PBEsol on r2SCAN geometries run on TiN(001)/a-Al2O3/TiN(001) MIM structure with 5.2 added oxygen atoms per nm², Si on Al's site (2.2 Å into the amorphous Al2O3 from the electrode's outer plane; nearest its centre are Si at 0.0 Å, O at 1.7 Å and O at 1.8 Å) in a stack (remark: atoms' shifts narrowly missed their lab check; one small model of the interface; the stack has a lower, rebuilt form) finished: initial-state O 1s binding-energy shift caused by the defect (one atom 1.7 Å from the defect's centre) = 0.60 eV, initial-state O 1s binding-energy shift caused by the defect (mean over 4 atoms 1.8 Å from the defect's centre) = 0.25 eV, initial-state N 1s binding-energy shift caused by the defect (one atom 2.3 Å from the defect's centre) = 0.06 eV, initial-state Al 2p binding-energy shift caused by the defect (one atom 2.7 Å from the defect's centre) = 0.26 eV, initial-state Al 2p binding-energy shift caused by the defect (one atom 2.9 Å from the defect's centre) = 0.15 eV, initial-state Al 2p binding-energy shift caused by the defect (one atom 3.0 Å from the defect's centre) = 0.22 eV
PBEsol on HSE06 geometries run on SiO2 on (1-100)-oriented GaN, N vacancy (charge -1; 0.6 Å into the GaN from the interface; nearest its centre are Ga at 1.8 Å, Ga at 1.8 Å and Ga at 1.9 Å) in a stack (remark: atoms' shifts narrowly missed their lab check; one small model of the interface) finished: initial-state O 1s binding-energy shift caused by the defect (one atom 3.0 Å from the defect's centre) = -0.51 eV, initial-state N 1s binding-energy shift caused by the defect (one atom 3.0 Å from the defect's centre) = -0.35 eV, initial-state N 1s binding-energy shift caused by the defect (mean over 2 atoms 3.1 Å from the defect's centre) = -0.45 eV, initial-state Ga 2p binding-energy shift caused by the defect (one atom 3.1 Å from the defect's centre) = -0.55 eV, initial-state N 1s binding-energy shift caused by the defect (one atom 3.2 Å from the defect's centre) = -0.70 eV, initial-state N 1s binding-energy shift caused by the defect (one atom 3.3 Å from the defect's centre, the lower in value of 2 sorts there) = -0.71 eV
PBEsol on HSE06 geometries run on Si(110)/SiO2/HfO2 stack, interstitial H (charge +1; 5.2 Å into the amorphous HfO2 from the SiO2/HfO2 interface nearest the channel's lower face; nearest its centre are H at 0.0 Å, O at 1.0 Å and O at 2.0 Å) in a stack (remark: atoms' shifts narrowly missed their lab check; one small model of the interface; includes a wider rearrangement of the stack) finished: initial-state O 1s binding-energy shift caused by the defect (one atom 3.5 Å from the defect's centre, the higher in value of 2 sorts there) = 0.04 eV, initial-state O 1s binding-energy shift caused by the defect (one atom 3.7 Å from the defect's centre) = 0.14 eV, initial-state O 1s binding-energy shift caused by the defect (mean over 2 atoms 3.8 Å from the defect's centre) = 0.12 eV
PBEsol on HSE06 geometries run on GeO2/Ge(001), Ge dangling bond (backed by three O) (charge -1; 3.4 Å into the amorphous GeO2 from the interface; nearest its centre are Ge at 0.0 Å, O at 1.9 Å and O at 1.9 Å) in a stack (remark: atoms' shifts narrowly missed their lab check; one small model of the interface) finished: initial-state O 1s binding-energy shift caused by the defect (one atom 3.4 Å from the defect's centre) = -0.59 eV, initial-state O 1s binding-energy shift caused by the defect (one atom 3.5 Å from the defect's centre) = -0.57 eV, initial-state O 1s binding-energy shift caused by the defect (one atom 3.6 Å from the defect's centre, the lower in value of 2 sorts there) = -0.66 eV, initial-state O 1s binding-energy shift caused by the defect (one atom 3.6 Å from the defect's centre, the higher in value of 2 sorts there) = -0.38 eV, initial-state O 1s binding-energy shift caused by the defect (one atom 3.8 Å from the defect's centre) = -0.46 eV, initial-state O 1s binding-energy shift caused by the defect (one atom 3.9 Å from the defect's centre, the lower in value of 2 sorts there) = -0.57 eV
PBEsol on HSE06 geometries run on a-HfO2-coated a-In2O3, O vacancy with added N (charge +5; 1.6 Å into the amorphous In2O3 from the interface; nearest its centre are N at 0.0 Å, O at 1.2 Å and O at 1.2 Å) in a stack (remark: atoms' shifts narrowly missed their lab check; one small model of the interface; includes a wider rearrangement of the stack; atoms move off their sites) finished: initial-state O 1s binding-energy shift caused by the defect (one atom 1.2 Å from the defect's centre, the lower in value of 2 sorts there) = 3.46 eV, initial-state O 1s binding-energy shift caused by the defect (one atom 1.2 Å from the defect's centre, the higher in value of 2 sorts there) = 3.61 eV, initial-state In 3d binding-energy shift caused by the defect (one atom 2.3 Å from the defect's centre) = 0.79 eV, initial-state O 1s binding-energy shift caused by the defect (one atom 2.4 Å from the defect's centre) = 0.85 eV, initial-state O 1s binding-energy shift caused by the defect (one atom 2.5 Å from the defect's centre) = 1.28 eV, initial-state O 1s binding-energy shift caused by the defect (one atom 3.0 Å from the defect's centre) = 0.33 eV
PBEsol on HSE06 geometries run on a-HfO2-coated a-InGaZnO4, O vacancy (charge 0; 6.3 Å into the amorphous InGaZnO4 from the interface; nearest its centre are Ga at 1.5 Å, In at 1.9 Å and O at 2.6 Å) in a stack (remark: atoms' shifts narrowly missed their lab check; one small model of the interface; includes a wider rearrangement of the stack) finished: initial-state O 1s binding-energy shift caused by the defect (one atom 3.0 Å from the defect's centre, the lower in value of 2 sorts there) = -0.18 eV, initial-state O 1s binding-energy shift caused by the defect (one atom 3.0 Å from the defect's centre, the higher in value of 2 sorts there) = 0.02 eV, initial-state O 1s binding-energy shift caused by the defect (one atom 3.1 Å from the defect's centre) = 0.27 eV, initial-state O 1s binding-energy shift caused by the defect (one atom 3.2 Å from the defect's centre, the lower in value of 2 sorts there) = -0.20 eV, initial-state O 1s binding-energy shift caused by the defect (one atom 3.2 Å from the defect's centre, the higher in value of 2 sorts there) = -0.12 eV, initial-state Ga 2p binding-energy shift caused by the defect (one atom 3.3 Å from the defect's centre) = 0.15 eV
PBEsol on r2SCAN geometries run on monoclinic HfO2(010) sandwiched between Mo(110) electrodes with 5.6 additional O atoms/nm², interstitial H (4.1 Å into the monoclinic HfO2(010) from the electrode's outer plane; nearest its centre are H at 0.0 Å, Hf at 2.1 Å and Hf at 2.2 Å) in a stack (remark: atoms' shifts narrowly missed their lab check; one small model of the interface; includes a wider rearrangement of the stack; atoms move off their sites) finished: initial-state O 1s binding-energy shift caused by the defect (one atom 3.4 Å from the defect's centre) = -0.01 eV, initial-state O 1s binding-energy shift caused by the defect (one atom 3.5 Å from the defect's centre, the lower in value of 2 sorts there) = -0.03 eV, initial-state O 1s binding-energy shift caused by the defect (one atom 3.5 Å from the defect's centre, the higher in value of 2 sorts there) = 0.09 eV, initial-state O 1s binding-energy shift caused by the defect (one atom 3.6 Å from the defect's centre) = -0.02 eV
PBEsol on HSE06 geometries run on o-Hf0.5Zr0.5O2(100) on a-SiO2, O vacancy (charge 0; 0.4 Å into the orthorhombic Hf0.5Zr0.5O2 from the interface; nearest its centre are Si at 1.3 Å, Hf at 2.0 Å and Zr at 2.3 Å) in a stack (remark: atoms' shifts narrowly missed their lab check; one small model of the interface; the alloy is an ordered stand-in) finished: initial-state O 1s binding-energy shift caused by the defect (one atom 3.4 Å from the defect's centre) = 0.00 eV, initial-state O 1s binding-energy shift caused by the defect (one atom 3.5 Å from the defect's centre) = -0.03 eV, initial-state Si 2p binding-energy shift caused by the defect (one atom 3.6 Å from the defect's centre) = -0.11 eV, initial-state O 1s binding-energy shift caused by the defect (one atom 3.6 Å from the defect's centre) = -0.11 eV, initial-state Si 2p binding-energy shift caused by the defect (one atom 3.8 Å from the defect's centre) = -0.02 eV
PBEsol on r2SCAN geometries run on stack of ZrO2 (monoclinic, (010) orientation) between TiN(001) electrodes with its oxygen content raised by 5.5 atoms/nm², Al on Ti's site (1.0 Å outside the electrode's outer plane; nearest its centre are Al at 0.0 Å, O at 1.7 Å and O at 1.8 Å) in a stack (remark: atoms' shifts narrowly missed their lab check; one small model of the interface; atoms move off their sites) finished: initial-state O 1s binding-energy shift caused by the defect (one atom 1.7 Å from the defect's centre) = -0.31 eV, initial-state O 1s binding-energy shift caused by the defect (one atom 1.8 Å from the defect's centre) = 0.05 eV, initial-state N 1s binding-energy shift caused by the defect (mean over 2 atoms 1.9 Å from the defect's centre) = -0.38 eV, initial-state Ti 2p binding-energy shift caused by the defect (one atom 2.6 Å from the defect's centre) = -0.69 eV, initial-state O 1s binding-energy shift caused by the defect (one atom 2.8 Å from the defect's centre) = -0.07 eV, initial-state Zr 3d binding-energy shift caused by the defect (one atom 3.2 Å from the defect's centre) = 0.10 eV
PBEsol on r2SCAN geometries run on TiN(001)/m-HfO2(010)/TiN(001) stack, interstitial H (4.2 Å into the monoclinic HfO2(010) from the electrode's outer plane; nearest its centre are H at 0.0 Å, Hf at 2.0 Å and Hf at 2.0 Å) in a stack (remark: atoms' shifts narrowly missed their lab check; one small model of the interface; the stack has a lower, rebuilt form; includes a wider rearrangement of the stack; atoms move off their sites) finished: initial-state O 1s binding-energy shift caused by the defect (one atom 2.7 Å from the defect's centre, the lower in value of 2 sorts there) = -0.33 eV, initial-state O 1s binding-energy shift caused by the defect (one atom 2.7 Å from the defect's centre, the higher in value of 2 sorts there) = -0.12 eV, initial-state O 1s binding-energy shift caused by the defect (one atom 2.8 Å from the defect's centre) = -0.03 eV, initial-state O 1s binding-energy shift caused by the defect (one atom 3.3 Å from the defect's centre) = -0.09 eV, initial-state O 1s binding-energy shift caused by the defect (one atom 3.4 Å from the defect's centre) = -0.08 eV, initial-state O 1s binding-energy shift caused by the defect (one atom 3.5 Å from the defect's centre) = -0.04 eV